Calculated properties

Crystal  Space group  System  Method  Remark  Result
a-Al2O3 (7.2 OH/nm²)  -  3-hexyne adsorbed, A = 1.11 nm² per cell  HSE06-D3(BJ)//r²SCAN+rVV10  not checked against measurements; includes a surface proton's move; one patch of a glass that a learned potential made; the slab has a lower form  molecular E_ads, negative for exothermic adsorption -0.88 eV
non-crystalline In–Ga–Zn oxide with [In]:[Ga]:[Zn] = 3:1:2  -  O atom (bonded to 3 In and 1 Ga at 1.93 to 2.31 Å), sample 5, generated by quenching, no defect introduced  HSE06 on r²SCAN geometries  such values missed their lab check; a learned potential made the glass  ¹⁷O quadrupolar coupling constant C_Q -2.69 MHz
amorphous Si3N4 with 4.3 NH2 and 4.3 NH per nm²  -  reaction [C6H4N3]* + Ru(tmm)(CO)3 → [C6H4N3]Ru(tmm)(CO)2* + CO (Ru(tmm)(CO)3 = tricarbonyl(trimethylenemethane)ruthenium) at a full inhibitor layer of benzotriazole (bound by benzotriazole + NH2* → C6H4N3* + NH3; 3.4 per nm²), 1.16 nm² cell  HSE06-D3(BJ)//r²SCAN+rVV10  not checked against measurements; from a constrained structure, not a true saddle; its edge-sharing tetrahedra may be unusually reactive; one patch of a glass that a learned potential made; the slab has a lower form  ETS − E(separated reactants) 3.68 eV; activation barrier relative to the adsorbed state 4.31 eV
the gas-phase ion-pair formation e⁻ + GeMe2(NMe2) → GeMe(NMe2)⁺ + CH3⁻ + e⁻  -  -  ωB97M-V//ωB97X-D3(BJ)  not checked against measurements  thermochemical threshold Eth(0 K) 9.24 eV
wurtzite-type GaN with scandium on 25% of the cation sites, filling adjoining basal planes sequentially  -  fully relaxed Ga36Sc12N48 supercell  LDA  the same calculation in HSE06 missed its lab check  theoretical electronic band gap (counting any defect levels) 2.4 eV
the reaction Al(C2H5)3Br* → Al(C2H5)3* + Br* on Al-terminated Al3Ta(110)  -  -  r²SCAN+rVV10//rev-vdW-DF2  the same calculation in rev-vdW-DF2 missed its lab check; the barrier may be too low, as DFT didn't follow the whole path  intrinsic activation energy of the surface step, from the adsorbed reactant 0.46 eV
H⁻ production by DEA to gas-phase CHClI2 with CClI2 as the neutral fragment  -  -  B2GP-PLYP-D3(BJ)//ωB97X-D3(BJ)  not checked against measurements  thermochemical threshold Eth(0 K) 3.30 eV
polar orthorhombic (Pca21) HfO2  -  (101) film at +2% biaxial strain, uniform polarization reversal with oxygen crossing the cation planes, through Pbcm  LDA  the same calculation in r2SCAN+rVV10 missed its lab check; real films switch at far lower fields  intrinsic coercive field from the maximum slope of the switching path, forward 20.3 MV/cm; ideal coercive field from the steepest point of the switching energy profile, backward 20.2 MV/cm
F-doped amorphous Ga-Zn-O (one F_O, Ga:Zn = 2:1)  -  O position with first-shell Ga at 1.85, 1.92 Å and Zn at 2.20, 2.24 Å in the undefected host, EF at the CB minimum, (1/2)F2 and (1/2)O2 as energy references  HISS  a learned potential made the glass; not checked against measurements; one site in one model; may include the glass's own relaxation  formation energy at charge +1 0.19 eV
a single Mo adatom on Ir(110)  -  -  transition-state theory on RPBE with PBEsol's prefactor  the same calculation in r2SCAN+rVV10 missed its lab check on barriers  jump rate per path along the easiest diffusion direction at 25 °C 0.086 s⁻¹; jump rate per path along the easiest diffusion direction at 100 °C 40 s⁻¹; jump rate per path along the easiest diffusion direction at 250 °C 44000 s⁻¹; jump rate per path along the easiest diffusion direction at 400 °C 2.2e+06 s⁻¹
Ni2Si  Pnma  O trapped at a vacancy of Si, O adjacent to 1 Si and 4 Ni  r2SCAN  not checked against measurements  Eb of interstitial O to the vacancy (no ZPE, Eb > 0 for attraction) 0.75 eV; interstitial O–vacancy binding energy including zero-point energy (positive = attractive) 0.73 eV
S + Ru system (two neutral atoms in free space)  -  most stable electronic state found, E = 0 for the dissociated atoms  scalar-relativistic CCSD(T)  not checked against measurements  interatomic potential at 1.4 Å 11.29 eV; interatomic potential at 1.5 Å 5.071 eV; interatomic potential at 1.6 Å 1.229 eV; interatomic potential at 1.8 Å -2.538 eV; interatomic potential at 2 Å -3.842 eV
low quartz (SiO2)  -  O-site Se (SeO), net spin moment: 1 μB for charge +1, 0 μB for charge 0  HISS  such values missed their lab check  vertical emission energy for radiative electron capture at charge state +1 5.13 eV; optical ionization energy (vertical) for electron detrapping from charge 0 7.26 eV; vertical emission energy for radiative capture of a hole by the defect in charge state 0 1.71 eV; vertical absorption energy for exciting a valence band electron to the defect at charge +1 3.85 eV
a-InGaO (In:Ga = 2:1)  -  O atom (bonded to 3 In and 1 Ga at 1.95 to 2.30 Å), sample 1, generated by quenching, no defect introduced  r²SCAN with semicore states  such values missed their lab check; a learned potential made the glass  ¹⁷O quadrupolar coupling constant C_Q -1.35 MHz
NH3 adsorbed on Mo(110) precovered with 12.5 CO per nm²  -  1.12 nm² cell  RPBE//rev-vdW-DF2  the same calculation in rev-vdW-DF2 missed its lab check on clean surfaces  adsorption energy E_ads (negative = bound) 0.25 eV; ΔE_ads relative to the clean surface (positive = weaker adsorption) 0.91 eV
O vacancy with added H and F near the a-Al2O3/a-InGaZn4O7 interface  -  in the amorphous Al2O3, 0.2 Å away from interface 1  HSE06  one site in one model; shallow levels aren't counted  charge state stable throughout the band gap of amorphous InGaZn4O7 2 e